Simulation summary

Within r2SCAN with half a core hole, an O atom (neighbours Ga at 1.81 Å (which has 4 O), Zn at 1.92 Å (4 O), Zn at 1.97 Å (4 O)) in amorphous In-Ga-Zn oxide (In:Ga:Zn = 1:3:6) (defect-free, quenched sample 8, 1 eV broadening, energy scale calibrated to ZnO's measured peak) (remark: such values missed their lab check; a learned potential made the glass) is found to have an oxygen K-edge XAS onset (0.25 Mb cross-section threshold) of 532.42 eV, an O K-edge XAS centroid (528–548 eV) of 538.98 eV, an oxygen K-edge absorption peak energy (1st of 3 peaks) of 534.3 eV, a hν at the 2nd of 3 O K-edge absorption maxima of 537.2 eV and an energy position of peak 3 of 3 in the O K-edge absorption spectrum of 543.8 eV.
Within r2SCAN + one-dimensional multiphonon theory with HSE06 coupling, nitrogen on the oxygen site (NO) in cubic Y$_{2}$O$_{3}$ in Ia$\bar{3}$, #206 (total magnetic moment 0 μB for q = +1 and 1 μB for q = 0) (remark: one charge is never the lowest (negative U); the spin is unsure; the carrier changes its orbital on the way; one vibration describes it poorly; the host also self-traps holes; such values missed their lab check badly, and real capture can be far faster) is found to have a direct NMP hole capture cross section, 300 K, charge state 0 of 3.5e-21 cm².
Within PBE0-D3(BJ) on r2SCAN+rVV10 geometries, the reaction Si-O + HF → Si-F + H-O of one molecule with one Si-O bond in amorphous La2Si2O7 (at one 1.66 Å bond picked as typical, with the attacked Si bonded to 4 O, and the leaving O to 2 Si at an angle of 118° to the bond) (remark: the same calculation in r2SCAN+rVV10 missed its lab check on reaction energies; a learned potential made the glass; other bonds change too; the search is unsure in glasses with a metal; the attacked bond doesn't fully break) is found to have a product-state energy with the free molecule plus empty glass as the zero of energy (negative = more stable) of 0.70 eV.
the aqueous cleavage of the Mo-N bond of MoO2(OH)-NHMoO2OH (a cluster model of the oxidised surface of a nitride of Mo) by H3PO4 (3 further explicit waters, etchant at 1 mol/L, an alternative to the lowest path found, a path on which the metal first binds the new group) was studied in LC-ωPBE-D3(BJ)/SMD//B3LYP-D4 (remark: this method missed its lab check; rough, as a constrained structure stands in for a saddle; the metal has fewer neighbors than in many solids, so may react far more easily than its film; the metal may hold too few waters; ωB97M-V's barriers on metals are below measured ones; forms with a further bridge, which can be much lower, were left out), where its Gibbs energy of activation at 25 °C taken as the largest increase from the reactants or any preceding minimum equals 23.1 kJ/mol.
An ordered monolayer of the amine C4H11N (R-NH2 → RNH2*, R = butyl) on pristine AlN(10$\bar{1}$0) (coverage 2.59 molecules nm⁻², 2 per surface cell) was studied in r2SCAN+rVV10 on rev-vdW-DF2 geometries (remark: not checked against measurements; protons moved, so the layer isn't quite the equation's product), where its average reaction energy per adsorbate (uncoated surface and gas as reference, negative = favourable) equals -3.07 eV.
A surface N atom (bonded to 2 Si, and to C and Mg of the adsorbate; 0.5 Å below the adsorbate-free surface's top heavy atom) beside reacted MgCp2 (split into C5H5Mg (on N and Si) and C5H5 (on Si)) on bare (0001) β-Si$_{3}$N$_{4}$ (adsorbed at an areal density of 0.67/nm²) was studied in r2SCAN ΔSCF on r2SCAN+rVV10 geometries (remark: its lab check passed, but had no case like this; the surface is metastable, as it has a lower form; other products may be lower), where its N 1s binding energy (referenced to the vacuum level of the adsorbate-free surface, calibrated to one measured line) equals 403.54 eV, its N 1s core-level shift with respect to the substrate line equals 0.90 eV, its initial-state contribution to the substrate-referenced nitrogen 1s binding-energy shift equals 0.78 eV and its N 1s final-state shift vs. the substrate line equals 0.12 eV.
the aqueous half-reaction [VOF(OH)(H2O)3] + e⁻ ⇌ [VF(OH)3(H2O)]⁻ + H2O was studied in LC-ωPBE-D3(BJ)/SMD//B3LYP-D4 with no outer waters and a literature proton hydration energy (remark: the same calculation in ωB97M-V/SMD missed its lab check; the method's mean absolute error on like measurements is 0.44 V), where its standard reduction potential on the SHE scale equals -0.01 V.
A C atom (bonded to H and 2 C; one of 3 alike) of intact adsorbed HfCp(NMe2)3 on hydroxylated monoclinic ZrO$_{2}$ ($\bar{1}$11) facet with 4.5 μ-OH groups per nm² (adsorbed at an areal density of 0.75/nm²) was studied in r2SCAN ΔSCF on r2SCAN+rVV10 geometries (remark: its lab check passed, but had no case like this; partly dissociated, with a bond stretched by over 18%; at best metastable, as a reacted form is lower; a bond of the surface opens), where its C 1s binding energy (referenced to the vacuum level of the adsorbate-free surface, calibrated to one measured line) equals 288.24 eV.
An O atom (bonded to 3 In and 1 Ga; 2.59 Å from the defect) (the higher in shift of 2 such) at an O vacancy holding two H (charge 0; as two H on metals; the missing O was bonded to 1 In and 2 Ga; nearest metals Ga at 1.9 Å, Ga at 2.0 Å, In at 2.5 Å, In at 3.1 Å and In at 3.3 Å) in In-Ga-O in the amorphous phase (In:Ga at. ratio 2:1) was studied in r²SCAN (remark: not checked against measurements; a learned potential made the glass; with the core hole its sign may differ), where its initial-state chemical shift of the O 1s binding energy from its mean in the defect-free film equals 0.36 eV and its initial-state O 1s core-level binding energy shift relative to the same atom in the defect-free structure equals -0.17 eV.
Molybdenum on the germanium site (MoGe) in tetragonal GeO$_{2}$ (total magnetic moment 0 μB for q = +2 and 1 μB for q = +1) was studied in DD-r2SCAN + one-dimensional multiphonon theory with HSE06 coupling (remark: other routes probably dominate; such values missed their lab check badly, and real capture can be far faster), where its direct NMP hole capture cross section, 300 K, charge state +1 equals 7.4e-22 cm².
Within r2SCAN+rVV10, monoclinic P21/c Hf$_{0.5}$Zr$_{0.5}$O$_{2}$ co-doped with La (6.25%) and Ta (6.25%) on the cation sublattice (ε$_{xx}$ = ε$_{yy}$ = +2% referred to the polar phase's (001) plane, this phase's own lowest-energy orientation, one SQS realization, Hf$_{14}$Zr$_{14}$La$_{2}$Ta$_{2}$O$_{64}$) (remark: not checked against measurements) is found to have a shortest pseudocubic lattice parameter of 5.164 Å, a length of the middle pseudocubic axis of 5.180 Å and a longest pseudocubic lattice constant of 5.378 Å.
Within r2SCAN+rVV10, the reaction Ge-Se + NH3 → Ge-NH2 + H-Se of one molecule with one Ge-Se bond in a-GeSe$_{2}$ (single typical site: bond length 2.35 Å, Ge under attack with 4 Se neighbors, departing Se with 2 Ge neighbors and a bond angle of 107°) (remark: a learned potential made the glass) is found to have a theoretical E$_{g}$ (Γ point, unreacted cell without the molecule) of 1.04 eV, a theoretical E$_{g}$ (supercell, Γ, pre-reaction complex) of 1.07 eV and a theoretical E$_{g}$ (supercell, Γ, product state) of 1.24 eV.
Within LC-ωPBE-D3(BJ)/SMD//B3LYP-D4, Ge-N scission by H$_{3}$PO$_{4}$ at an oxidized Ge nitride surface (aqueous, cluster model GeF$_{3}$-NHGe(OH)$_{3}$) (3 additional explicit H₂O, etchant at 1 mol L⁻¹, associative reaction path) (remark: this method missed its lab check) is found to have a Gibbs free energy change from the separated reactants to the fourth intermediate (an adduct) at 25 °C of -73.0 kJ/mol, a relative free energy ΔG of the Ge–N bond-breaking transition state TS5 at 25 °C (separated reactants taken as zero) of -8.2 kJ/mol and a Gibbs energy ΔG of the post-reactive complex relative to the reactants at infinite separation (25 °C) of -48.9 kJ/mol.
CH$_{2}$OH/Rh(211) with 1.7 EtCp nm⁻² preadsorbed (1.78 nm² surface supercell) was studied in r2SCAN+rVV10//rev-vdW-DF2 (remark: the same calculation in rev-vdW-DF2 missed its lab check on clean surfaces; the slab's lower magnetic state isn't used; the clean surface's cell may differ in width), where its ΔE$_{ads}$ relative to the clean surface (positive = weaker adsorption) equals 0.09 eV.
Within r²SCAN, (Li, Ta)-codoped w-GaN with Li on 16.7% and Ta on 16.7% of cation sites (stress-free, Ga$_{32}$Li$_{8}$Ta$_{8}$N$_{48}$ SQS supercell, one configuration, monodomain) (remark: not checked against measurements; functionals disagree widely) is found to have an e$_{33}$ of 0.84 C m⁻².
Within HISS, a Se vacancy–F complex near the amorphous HfO$_{2}$/monolayer WSe$_{2}$ interface (1L-WSe$_{2}$ side of interface 1, defect-interface separation 1.6 Å) (remark: one site in one model; includes a wider rearrangement of the stack; its depth differs with its charge; the same calculation in HSE06 missed its lab check) is found to have a -2/-3 transition energy above the valence-band top of single-layer WSe$_{2}$ of 1.81 eV.
Within PBEsol, N2 O1 Si2 in Cmc2$_{1}$, #36 (sinoite-type structure with c < b < a, uniaxial tensile loading along [100], all other stress components relaxed to zero) is found to have a true tensile stress at 15% strain of 40.5 GPa, a true tensile stress at 17.5% strain of 46.5 GPa, a true tensile stress at 20% strain of 51.8 GPa, a true tensile stress at 22.5% strain of 56.7 GPa, a true tensile stress at 25% strain of 60.9 GPa and a true tensile stress at 27.5% strain of 64.4 GPa.
A Cl atom (bonded to Si) of intact adsorbed SiMeCl3 on clean Mo(110) (adsorbed at an areal density of 0.89/nm²) was studied in PBEsol ΔSCF on r2SCAN+rVV10 geometries (remark: not checked against measurements; at best metastable, as a reacted form is lower; the hole is probably overscreened in this small cell; a charge-transfer final state, so the main line may lie higher), where its core-level Cl 2p3/2 binding-energy shift (relative to Cl bonded to Si in gaseous SiMeCl3, after adding the adsorbate-free surface's work function) equals -0.83 eV.
a shorted capacitor of wurtzite Al0.67Sc0.33N (0001) between W(110) electrodes (8 cation planes thick, ordered alloy with zigzag chains of the rarer cation, bcc W strained to fit the film, abrupt single-domain model, with 1 N added for each outermost cation at its top interface, polarized away from the top interface) was studied in RPBE on r2SCAN+rVV10 geometries (remark: not checked against measurements; an electrode reconstructed), where its out-of-plane electric field E$_{film}$ (negative if opposed to the polarization P) equals -5.7 MV/cm.
Within DD-PBE0 on HSE06 geometries, Os on Ga's site in beta-Ga2O3 in C2/m (charge +2, spin 3/2, on the Ga site with 6 O at a mean 2.00 Å, about Cs symmetry, nucleus: Os with 6 O at 1.92 to 2.00 Å, part of the defect and with the most spin) (remark: transition-metal guests' couplings missed their lab check; the orbital term is left out, and may be large; the isotropic part lacks core polarization) is found to have a ¹⁸⁹Os anisotropic hyperfine parameter b (A$_{∥}$ = a + 2b) of 1.72 MHz.
the gas-phase protolysis SiHCl(CH3)2 + H2 → SiH2ClCH3 + CH4 was studied in PBE0-D3(BJ)//ωB97X-D3(BJ), where its Δ$_{r}$H(298 K) equals -5.3 kJ/mol.
An ordered monolayer of the phosphonic acid C18H39O3P (R-PO(OH)2 → RPO3H* + ½ H2, R = octadecyl) on bare Pt(111) (4.28 molecules per nm², 2 per cell) was studied in rev-vdW-DF2 (remark: this kind of calculation missed its lab check; such changes were mostly too negative), where its work-function modification Δϕ due to the coating equals -1.91 eV.
Within r2SCAN with semicore states, a Zn atom (bonded to 4 O at 1.96 to 2.05 Å) in amorphous In-Zn oxide (In:Zn = 1:5) (defect-free, quenched sample 5) (remark: such values missed their lab check; a learned potential made the glass) is found to have a QCC C_Q for Zn-67 of -20.2 MHz.
A Ta atom (in C8H24N4Ta; bonded to 4 N, and to 2 O of the surface) of the adsorbed product of the step O-H* + Ta(NMe2)5 → O-Ta(NMe2)4* + HNMe2 on HfO$_{2}$ (amorphous, 6.7 surface OH per nm²) (adsorbed at an areal density of 0.84/nm²) was studied in r2SCAN on r2SCAN+rVV10 geometries (remark: one small patch, and a learned potential made the glass; the product may have lower forms), where its ground-state Bader charge of Ta equals 2.69 e, its final-state Bader charge of Ta, including the core-hole charge equals 2.42 e and its change in adsorbate Bader electron population from the ground state to the core-hole state (overestimates electron transfer) equals 0.30.
Ir deposition on the (100) face of Ir via thermal ALD half-cycles of Ir(acac)3 and N$_{2}$H$_{4}$ (doses: 10 Pa for 2 s then 100 Pa for 10 s, with 5 s purges, acac: acetylacetonate) was studied in a mean-field microkinetic model on rev-vdW-DF2 (worse than guessing on published processes) (remark: this model missed its lab check; the model has no sink for the precursor's carbon, so any that stays limits growth; saturation is unsure, as dense layers rebuild the surface; no growth of Ir, with solid C favoured; that may be false, as this functional puts deposition too far uphill), where its net Ir growth per cycle at 100 °C equals 0.00 atoms/nm² and its net Ir growth per cycle at 200 °C equals 0.00 atoms/nm².
Within ωB97X-D3(BJ), the gas-phase protolysis RhCl3 + CH3CH2OH → Rh(CH3CH2O)Cl2 + HCl is found to have a d(H–O) of the reacting bond in the second reactant of 0.96 Å and a Mayer bond order of the second reactant's reacting hydrogen–oxygen bond of 0.98.
An ordered monolayer of the aminosilane C16H34F3NSi (O-H* + R-SiMe2(NMe2) → O-SiMe2R* + HNMe2, R = 12,12,12-trifluorododecyl) on fully OH-capped 4H-SiC(0001) surface, one OH per topmost Si (coverage 3.05 molecules nm⁻², 1 per surface cell) was studied in optB88-vdW on rev-vdW-DF2 geometries (remark: this kind of calculation missed its lab check; on the hexagonally stacked one of this polytype's two terraces; such changes were mostly too negative; the uncoated slab has two close forms, which differ in work function; the reference surface relaxed to a lower form), where its ΔWF upon coating (vacuum-level offset, band bending not included) equals 1.13 eV.
A free-standing 1.05 nm thick (0001) film of Si2 V1 in P6$_{2}$22, #180 (thickness of 5 atomic planes) was studied in PBEsol on rescaled r2SCAN geometries (remark: this method missed its lab check on elements' work functions), where its electron work function equals 4.14 eV.
Within r2SCAN ΔSCF on HSE06 geometries, an O atom (bonded to 1 O at 1.47 Å and 2 Hf at 2.16 to 2.20 Å; bonded to the added O; 0.1 Å into the amorphous HfO2 from the interface) at interstitial O (charge 0; 0.4 Å into the amorphous In3GaZn2O8 from the interface) in a stack of a-HfO$_{2}$/a-In$_{3}$GaZn$_{2}$O$_{8}$ stack (remark: atoms' shifts narrowly missed their lab check; one small model of the interface) is found to have a XPS binding-energy shift of O 1s from the same atom's defect-free value of 2.28 eV.
Within r2SCAN+rVV10, the reaction P-O + HCl → P-Cl + H-O of one molecule with one P-O bond in B- and P-doped silica glass with B:P:Si = 3:2:14 (simulated as Si$_{28}$B$_{6}$P$_{4}$O$_{75}$) (single reactive P–O bond (1.56 Å, chosen for low TS energy), attacked P coordinated to 4 O, leaving O coordinated to 1 P and 1 Si, making 134° with the bond, in the post-reaction structure) (remark: the glass is a bond-switching model) is found to have an interatomic distance from the attacked P center to the leaving-group O of 2.87 Å, an internuclear distance r between the attacked phosphorus and the chlorine of the attacking molecule of 2.01 Å, a distance between the Cl of the molecule and the transferred H of 2.92 Å and a distance d(O–H) between the leaving and transferred atoms of 0.97 Å.
The recoil ejection of GeH from the surface of dimerized Ge(100) (2×1) with a single H chemisorbed on every dimer atom (recoil group: whole GeH, direction: outward normal, Ge-Ge bonds to surface: 3, depth of group's Ge below highest atom: 1.45 Å, cell: 1.28 nm², temperature: 0 K) was studied in r2SCAN+rVV10 on r2SCAN geometries (remark: the same calculation in r2SCAN missed its lab check on differences between elements' cohesive energies), where its frozen-geometry removal energy E$_{rem}$ of neutral GeH equals 6.01 eV.
Within LAK on r2SCAN geometries, an O atom (bonded to 2 In and 2 Zn; 2.81 Å from the defect) at an O vacancy holding one H (charge -1; as H on metal; the missing O was bonded to 2 In and 2 Zn; nearest metals Zn at 2.1 Å, Zn at 2.2 Å, In at 2.5 Å, In at 2.5 Å and In at 3.2 Å) in In-Zn-O in the amorphous phase (In:Zn at. ratio 2:1) (remark: such values missed their lab check; a learned potential made the glass; the structure isn't a minimum in HSE06; it may ionize in a larger cell; metals trap two of the electrons, and in HSE06 such forms are almost never as stable as charge +1; includes a lasting rearrangement of the glass) is found to have a C_Q(¹⁷O) of 1.42 MHz.